Task: estimate the DFT-LDA result for tetragonal zinc lead telluride (ZnPbTe$_2$) [P$\bar{4}$m2].
Answer: cell volume per atom 34.8 Å³/atom

Q: What does MACE-MPA-0 (machine-learned potential) give for hexagonal LiTiNO [P$\bar{6}$m2]?
A: The formation energy per atom is -2.00 eV/atom.

Task: estimate the r²SCAN result for zinc-blende SiGe [F-43m] (+2.4% biaxial strain in the (111) plane).
Answer: cell volume per atom 22.2 Å³/atom

Q: What does GGA-PBEsol give for SnGe2O6 [P-31m]?
A: The K$_0$ is 213 GPa.

Task: estimate the BEEF-vdW result for tetragonal ordered ZnS$_{0.2}$Se$_{0.8}$ [I4/mmm].
Answer: near-Fermi-level density of states (DOS, window half-width ≈ 0.2 eV) 0.341 states/eV per atom

Q: What does r²SCAN give for Zr2AgIn [Cmmm]?
A: The near-Fermi-level density of states (DOS, window half-width ≈ 0.2 eV) is 0.840 states/eV per atom, the Fermi velocity averaged over the Fermi surface is 4.551 10⁵ m/s, the Drude ħω_p (rms average over x, y and z) is 5.321 eV and the orientationally averaged ρλ figure of merit is 9.599 10⁻¹⁶ Ω m².

Q: What does WC give for orthorhombic sodium aluminum hydride (NaAlH$_2$) [Cmcm]?
A: The cell volume per atom is 15.5 Å³/atom.

Task: estimate the GGA-PBEsol result for tetragonal gadolinium copper manganese germanide (GdCuMnGe$_2$) [I$\bar{4}$m2] (-3.6% biaxial strain in the (100) plane).
Answer: near-Fermi-level density of states (DOS, window half-width ≈ 0.2 eV) 0.549 states/eV per atom, spin polarisation in the vicinity of the Fermi level -25.32 %, maximum atom-resolved spin moment 7.058 Bohr magnetons, E(ε) − E(0) 28.78 meV atom⁻¹ and average in-plane stress (σ$_{xx}$ + σ$_{yy}$)/2 (tensile > 0) -7.992 GPa